r2SCAN+D3(BJ) run on tantalum sulfide Ta2S (space group #129), ultrathin sheet, layer count 2 finished: calculated band gap = 0.0 eV
EV93 run on MgSc4Ag intermetallic, slab model of the (101) surface, about 13 Å thick, with yttrium in place of the outermost scandium finished: calculated band gap = 0.0 eV
evGW0@r2SCAN run on lead tin telluride PbSnTe2 (space group #11) finished: calculated band gap = 0.4 eV
HSE12s run on yttrium zirconium germanide YZrGe (space group #129), (100) face, 12.4-Å-thick slab finished: calculated band gap = 0.0 eV
TM run on Hf3TiMo2C4N2 (space group #5) finished: calculated band gap = 0.0 eV
GGA-PBEsol run on BaAg2Al intermetallic (space group #166), (11-20) face, 11.4-Å-thick slab finished: calculated band gap = 0.0 eV
HSE06 hybrid DFT run on Mg2Zn2SSeTe2 (space group P-4) finished: calculated band gap = 2.7 eV
GGA-PBEsol run on magnesium iridium germanide MgIrGe (space group #189), (10-10) face, 22.8-Å-thick slab finished: calculated band gap = 0.0 eV
HSE06 hybrid DFT run on Hf2IrPd intermetallic, slab model of the (001) surface, film thickness ~9 Å, plane indexed on the ordered lattice, Ni replacing the outermost Ir atoms finished: calculated band gap = 0.0 eV
HSE06 hybrid DFT run on MnRh2Ga intermetallic (space group #225) finished: calculated band gap = 0.0 eV
GGA-PBEsol run on Cd4Se3Te (space group R3m), (11-20) surface, 6.6 Å film finished: calculated band gap = 1.4 eV
GGA-PBEsol run on yttrium selenide Y3Se2 (space group #167), (10-11) face, 8.5-Å-thick slab finished: calculated band gap = 0.0 eV
HSEsol run on Sn5HgSe6 (space group C2/m), (010) surface, 12.5 Å film (remark: doubtful) finished: calculated band gap = 0.8 eV
HSEsol run on SnGeSe2Te2 (space group #1) finished: calculated band gap = 1.0 eV
HSE06 hybrid DFT run on (010)-oriented HgZn2SSe2 surface (space group #8), 8.0-Å-thick slab finished: calculated band gap = 2.3 eV
HSE12 run on La5Zn4Al intermetallic (space group #123), (110) face, 10.4-Å-thick slab finished: calculated band gap = 0.0 eV